DFT results

Within r2SCAN+U, AuCu₁₅Gd₇O₃₂Ta [No. 1] is found to have a V/N of 11.1 Å³/atom.
ilmenite-type CaO₃Sn was studied in HSE, where its computed direct gap Eg^dir equals 5.07 eV.
The (001) facet of SiTe₄Y₅ [No. 87] was studied in RPBE, where its RPBE-calculated nitrogen adsorption energy ΔE_N* equals -0.87 eV.
The (011) facet of Cu₂NiS₄Si [No. 42] was studied in r²SCAN, where its E_surf equals 0.64 J/m2.
Within r2SCAN+rVV10, La2YbAlBr3 [P4/mmm] is found to have a B0 of 40 GPa.
Within r²SCAN, the (112̄0) facet of HS₂Sc [No. 160] is found to have an E_surf of 0.65 J/m2.
Within RPBE, YNi4Ge [P-6m2] (remark: −0.79 eV on another face) is found to have a RPBE-calculated nitrogen adsorption energy ΔE_N* of -0.48 eV.
The (001) surface of BC18O2F15 [P-1] was studied in r2SCAN+rVV10, where its E_surf equals 0.10 J/m2.
Within r²SCAN, Sr2SnSiAs4 [C2/c] is found to have a computed direct gap Eg^dir of 0.91 eV and a computed Eg^SOC of 0.88 eV.
The (11-1) surface of PdPtF8 [C2] was studied in r2SCAN+rVV10 (remark: may be polar), where its E_surf equals 0.66 J/m2.
Within r2SCAN+rVV10, over all directions, MgAlSbTe [Pmn21] is found to have an electron band mass of 0.38 m_0.
Within r²SCAN, the (101̄0) facet of Mg₂Rh₃Sc [No. 164] is found to have an E_surf of 1.90 J/m2.